vanadium sulfide V5S4 (#87), iodine-for-sulfur substitution, substituted fraction x = 1/12 by DFT-PBEsol -> substitution energy 3.05 eV
InGa2BAs4 (#160), mercury-for-indium substitution, substituted fraction x = 1/4 by PET-OMat-S (machine-learned potential) -> substitution energy 0.72 eV
MoVS2Se2 (#187) by rev-vdW-DF2 -> density of states within about 0.4 eV of the Fermi level 0.447 states/eV per atom, spin polarisation near the Fermi level -17.30 %, largest spin moment on one atom 0.636 μB
Au2CuSnTe4 (I-42m), neutral Au-on-Sn antisite, 32-atom cell, from the pure elements by DFT-PBEsol -> formation energy 0.76 eV
hafnium cobalt nitride Hf2CoN2 (#139) by DFT-r2SCAN (remark: without LO-TO splitting) -> highest zone-center phonon 664 cm-1
YScZr6Cu4 (I4mm) by r2SCAN+D3(BJ) -> formation energy -0.10 eV/atom
Sn5Te6 (C2/m), I substituting for Te (site 1 of 2), 1 in 18 by DFT (LDA) -> density of states within about 0.4 eV of the Fermi level 0.489 states/eV per atom
Ag-Sn-Bi compound AgSnBi (#216) by HSE12s -> density of states within about 0.4 eV of the Fermi level 0.314 states/eV per atom
Pt-Au compound Pt5Au4 (#139), (110) surface plane, 12.0-Å-thick slab by DFT-HSE06 -> density of states within about 0.2 eV of the Fermi level 0.580 states/eV per atom
W-Ni compound WNi2 (#191), (10-10) surface plane, 3.5-Å-thick slab by DFT-PBEsol -> density of states within about 0.2 eV of the Fermi level 1.303 states/eV per atom, spin polarisation near the Fermi level -24.87 %, largest spin moment on one atom 0.608 μB
zirconium platinum silicide Zr2PtSi2 (#71) by PET-MAD-S 1.6 (machine-learned potential) -> formation energy -1.13 eV/atom
perovskite LiNiH3, nitrogen-for-hydrogen substitution, substituted fraction x = 1/24 by DFT (LDA) -> density of states within about 0.4 eV of the Fermi level 0.189 states/eV per atom, spin polarisation near the Fermi level -0.58 %, net spin moment of the cell 1.624 μB, largest spin moment on one atom 0.520 μB
HfNH (110) surface (#216), 8.7-Å-thick slab by sX-LDA -> ionization potential 5.12 eV
zirconium nickel silicide ZrNi2Si2 (#139), rhenium-for-nickel substitution, substituted fraction x = 1/10 by DFT-HSE06 -> density of states within about 0.4 eV of the Fermi level 0.368 states/eV per atom
ordered Zr0.2Ti0.8 (#87) by HSEsol -> calculated band gap 0.00 eV
strontium bismuth oxide Sr7Bi3O2 (#139), lead-for-strontium substitution (site 3 of 3), substituted fraction x = 1/14 by DFT-r2SCAN -> density of states within about 0.4 eV of the Fermi level 0.245 states/eV per atom
Sr4Mg2Bi3P (Cm) by PET-OMat-S (machine-learned potential) -> formation energy -0.81 eV/atom
GeS2 (#122), gallium-for-germanium substitution, substituted fraction x = 1/16 by DFT-PBEsol -> net spin moment of the cell 0.915 μB, largest spin moment on one atom 0.056 μB
BaCa2Sn (Cmcm), (001) surface, 9.0 Å film by DFT-PBEsol -> density of states within about 0.2 eV of the Fermi level 1.270 states/eV per atom
Mg-Zr compound Mg4Zr5 (#139), (100) surface plane, 9.4-Å-thick slab by vdW-DF3-opt1 -> calculated band gap 0.00 eV
CuInSiO4 (#74), bismuth-for-silicon substitution, substituted fraction x = 1/6 by optB86b-vdW -> net spin moment of the cell 0.998 μB, largest spin moment on one atom 0.345 μB
Ti-Fe-Al compound Ti2FeAl3 (#194), manganese-for-iron substitution, dopant: Mn, 25% by DFT-r2SCAN (remark: doubtful) -> largest spin moment on one atom 2.849 μB
titanium nickel silicide Ti2NiSi2 (#127) by MACE-MPA-0 (machine-learned potential) -> shear modulus (Hill average) 87.75 GPa, Young's modulus (Hill average) 223.9 GPa, elastic constant C11 253.1 GPa, elastic constant C12 105.9 GPa, elastic constant C13 133.9 GPa, elastic constant C33 247.3 GPa
Pb8S3Se4Te (P4/mmm), Cl substituting for Se (site 2 of 2), 1 in 8 by PBE0 -> calculated widest gap near the Fermi level 0.400 eV, calculated gap between filled and empty levels 0.000 eV